{"formula": "YHTeSe", "sg": "Pm", "xc": "r2SCAN+D3(BJ)", "formation energy [eV per atom]": -1.15}
{"formula": "tetragonal Al3BN2P2", "sg": "P-4m2, no. 115", "xc": "r²SCAN", "formation energy [eV per atom]": -0.91}
{"formula": "rhombohedral CoNi2Ag", "sg": "R-3m, no. 166", "xc": "rev-vdW-DF2", "remark": "doubtful: it includes the strain energy of another functional's geometry", "formation energy [eV per atom]": 0.20}
{"formula": "orthorhombic Ca2MoCuN2", "sg": "Pmmm, no. 47", "xc": "HSE06", "remark": "doubtful: it includes the strain energy of another functional's geometry", "formation energy [eV per atom]": -0.24}
{"formula": "La6Zn4AlSi", "sg": "I4/mmm", "xc": "HSE06", "remark": "doubtful: it includes the strain energy of another functional's geometry", "formation energy [eV per atom]": -0.39}
{"formula": "tetragonal TiMoNiAu", "sg": "P4mm, no. 99", "xc": "LDA", "formation energy [eV per atom]": -0.16}
{"formula": "monoclinic BaP3", "sg": "P21/c, no. 14", "xc": "HSE06", "formation energy [eV per atom]": -0.78}
{"formula": "monoclinic La2In3Sn", "sg": "Cm, no. 8", "xc": "AM05", "remark": "doubtful: it includes the strain energy of another functional's geometry", "formation energy [eV per atom]": -0.59}
{"formula": "orthorhombic TiRh", "sg": "Cmmm, no. 65", "xc": "PET-OMat-S (machine-learned potential)", "formation energy [eV per atom]": -0.75, "experimental value": "TiRh (phase not stated): formation enthalpy -143 kJ/mol (calorimetry at 1400 K, high-temperature mixing calorimetry)"}
{"formula": "monoclinic Be2Sn2BiSb3", "sg": "C2, no. 5", "xc": "rev-vdW-DF2", "remark": "doubtful: it includes the strain energy of another functional's geometry", "formation energy [eV per atom]": 0.07}
{"formula": "rhombohedral GaAl6N4As3", "sg": "R3m, no. 160", "xc": "r²SCAN", "formation energy [eV per atom]": -0.61}
{"formula": "NaLiSnF6", "sg": "P312", "xc": "r²SCAN", "formation energy [eV per atom]": -2.95}
{"formula": "thortveitite-type scandium pyrogermanate", "xc": "LDA", "remark": "doubtful: it includes the strain energy of another functional's geometry", "formation energy [eV per atom]": -2.88}
{"formula": "trigonal ordered Rb0.5K0.5Se0.5S0.5", "sg": "P3m1, no. 156", "xc": "MS2", "formation energy [eV per atom]": -1.05}
{"formula": "tetragonal dizirconium silicide", "sg": "I4/mcm, no. 140", "xc": "r²SCAN", "formation energy [eV per atom]": -0.84, "experimental value": "formation enthalpy -210 kJ/mol (298 K)"}
{"formula": "rhombohedral Ca4P2HI", "sg": "R-3m, no. 166", "xc": "r²SCAN", "formation energy [eV per atom]": -1.33}
{"formula": "Pb3MgSeTe3", "sg": "Amm2", "xc": "PET-OMAD-S (machine-learned potential)", "formation energy [eV per atom]": -0.51}
{"formula": "tetragonal SrAgSCl", "sg": "P4/nmm, no. 129", "xc": "MS2", "remark": "doubtful: it includes the strain energy of another functional's geometry", "formation energy [eV per atom]": -1.46}
{"formula": "Cu2IrGa", "sg": "P4/mmm", "xc": "AM05", "remark": "doubtful: it includes the strain energy of another functional's geometry", "formation energy [eV per atom]": -0.21}
{"formula": "tetragonal K2ZnO2", "sg": "I4/mmm, no. 139", "xc": "PBEsol+D3(BJ)", "formation energy [eV per atom]": -1.50}
{"formula": "cubic SrCaPtCu", "sg": "F-43m, no. 216", "xc": "r²SCAN", "formation energy [eV per atom]": -0.43}
{"formula": "tetragonal K2CdZrO4", "sg": "I-4, no. 82", "xc": "r²SCAN", "formation energy [eV per atom]": -2.26}
{"formula": "monoclinic Mg3Ge2CN6", "sg": "C2/m, no. 12", "xc": "PET-OMAD-S (machine-learned potential)", "formation energy [eV per atom]": -0.22}
{"formula": "hexagonal LuNiZn4", "sg": "P-6m2, no. 187", "xc": "AM05", "remark": "doubtful: it includes the strain energy of another functional's geometry", "formation energy [eV per atom]": -0.32}
{"formula": "Ta3W6Nb2Mo", "sg": "Immm", "xc": "r²SCAN", "formation energy [eV per atom]": -0.08}
{"formula": "rhombohedral Be2Zn3S2Te3", "sg": "R3m, no. 160", "xc": "PET-OMat-S (machine-learned potential)", "formation energy [eV per atom]": -0.49}
{"formula": "SnRuGe", "sg": "F-43m", "xc": "PBEsol", "formation energy [eV per atom]": 0.00}
{"formula": "monoclinic ordered In0.25Ga0.75Te0.25Se0.5S0.25", "sg": "Cm, no. 8", "xc": "rVV10", "formation energy [eV per atom]": -0.50}
{"formula": "cubic Be4Te3O", "sg": "P-43m, no. 215", "xc": "RPA@r2SCAN", "formation energy [eV per atom]": -0.76}
{"formula": "trigonal TaMo2S2Se4", "sg": "P3m1, no. 156", "xc": "PET-OMat-S (machine-learned potential)", "remark": "doubtful: it includes the strain energy of another functional's geometry", "formation energy [eV per atom]": -0.61}
{"formula": "hexagonal BaHfAs2", "sg": "P63/mmc, no. 194", "xc": "r2SCAN+SOC", "formation energy [eV per atom]": -1.29}
{"formula": "trigonal CrHfAs2", "sg": "P-3m1, no. 164", "xc": "SCAN", "remark": "doubtful: it includes the strain energy of another functional's geometry", "formation energy [eV per atom]": -0.78}